DFT results

- aqueous HBr, singlet: B3LYP-D4/C-PCM with no outer waters Br-H bond length of the most positive H 1.435 Å, zero-point energy 15.3 kJ/mol